Calculated properties

SrLa<sub>8</sub>MgSi<sub>6</sub>O<sub>26</sub> in P3 by r²SCAN -> shear modulus 53 GPa, Young's modulus 139 GPa
Na<sub>3</sub>Sr<sub>3</sub>GaAs<sub>4</sub> in P6<sub>3</sub>mc by r²SCAN+rVV10 -> shear modulus 24 GPa, Young's modulus 60 GPa
ScSi<sub>3</sub> in Cmcm by r²SCAN -> shear modulus 73 GPa, Young's modulus 175 GPa
Na<sub>2</sub>CaV<sub>4</sub>O<sub>12</sub> in P4/nbm by r²SCAN+U -> shear modulus 30 GPa, Young's modulus 75 GPa